Simulation summary

Mo2IrRh (P4/mmm), (001) in-plane biaxial strain of +0.8% / DFT-HSE06 (remark: without LO-TO splitting) / highest zone-center phonon frequency: 205 cm-1
B3NP2 (Imm2), +2.4% uniaxial strain along [001] / DD-RSH-CAM / calculated smallest direct gap: 2.036 eV
ZrMo3S6Te2 (P3m1) / DFT-PBEsol / net magnetic moment: 0.0 μB/atom
W4Si3Ge5 (Imm2) / DFT-r2SCAN / lowest optical phonon at the zone centre (negative if imaginary): 130.3 cm⁻¹
FeIrNi (I4mm) / SevenNet-l3i5 (machine-learned potential) (remark: doubtful: it relaxed to a cell whose proportions differ from the given one's by over 8%) / bulk modulus: 201 GPa
CuAsS (P-3m1), (10-10) in-plane biaxial strain of -0.8% / DFT-r2SCAN / density of states within about 0.2 eV of the Fermi level: 0.261 states/eV per atom / energy relative to the unstrained cell: 0.769 meV/atom / mean in-plane stress, positive in tension: -0.893 GPa
Cs3Bi2Br9 (P-3m1), +3% biaxial strain in the (0001) plane / vdW-DF-cx / calculated band gap: 2.6 eV; vs expt.: Cs3Bi2Br9 (P-3m1): band gap = 2.56 eV (undoped)
La2Co2PbSi (P4mm) / DFT-HSE06 / lowest optical phonon at the zone centre (negative if imaginary): 87.08 cm⁻¹
Y2CoNiSe6 (R-3) / DFT-PBEsol / volume: 19 Å³/atom
In2Ga4AlP7 (Imm2), +2% axial strain along [100] at fixed cross-section / DFT-HSE06 / calculated smallest direct gap: 1.911 eV
SnGeS4 (I-4) / DFT-PBEsol / volume: 26 Å³/atom
Ti4C2SnP (P-6m2) / DFT-PBEsol / lowest optical phonon at the zone centre (negative if imaginary): 86.80 cm⁻¹ / resistivity from phonons at 300 K (in the basal plane): 13.19 μΩ cm / resistivity from phonons at 300 K (along c): 41.70 μΩ cm / electron-phonon coupling constant λ: 0.160 / electrons' mean free path at 300 K: 14.13 nm
PtGe4S2Se3 (R3m) / DFT-PBEsol / lowest optical phonon at the zone centre (negative if imaginary): 29.38 cm⁻¹
CaAu2Ge2 (I4/mmm) / DFT (LDA) / calculated band gap: 0.0 eV
BeCdZn2Te4 (Cm) / DFT-r2SCAN / hole mass (harmonic mean over directions): 0.283 m_e / energy of mixing from BeZnTe2 and CdZnTe2 in the Cm structure: 24.32 meV/atom
Sr6STeSe4 (C2/m) / DFT-r2SCAN / mean distance from the Sr site to its 6 nearest neighbours: 3.157 Å
Gd3PdRh5In3 (Imm2) / DFT-r2SCAN / formation energy: -0.7 eV/atom
Pd3InCu2 (P-3m1) / HSEsol+SOC / volume: 15 Å³/atom
SrCaZrPbO6 (R3), uniaxial strain ε = +1.6% along [1-100] / DFT-r2SCAN / mean transverse strain: -0.529 %
Li2BaCaP2 (P-3m1) / r²SCAN+SOC / hole mass (harmonic mean over directions): 0.277 m_e
NaCuC2 (P4/mmm) / DFT (LDA) / volume: 16 Å³/atom
Mg2V2O7 (C2/m) / BLYP / calculated smallest direct gap: 2.679 eV
Zr2VMo (Fm-3m) / MACE-MPA-0 (machine-learned potential) (remark: not the ground state) / bulk modulus: 125 GPa
CaSn2S3 (I4/mmm) / LDA (VWN) (remark: doubtful: the gap is so narrow that the bands may be inverted) / hole mass (harmonic mean over directions): 0.073 m_e